DFT results

According to HSE, ReCuAgCl$_{6}$ (#4) has a calculated least direct gap of 2.34 eV and a calculated band gap with spin-orbit coupling of 2.16 eV. At the the study of adsorption in HSE06 (starting from r²SCAN's structures) level, the (110) face of PdSiSe$_{3}$ (#83) (slab: large) shows an adsorption energy of CO by HSE06 of -0.12 eV.